{"formula": "Ti5Te4(110) surface", "sg": "I4/m, #87", "case": "thickness t = 7.1 Å", "xc": "MACE-MPA-0 (machine-learned potential)", "surface energy [J/m2]": 0.45}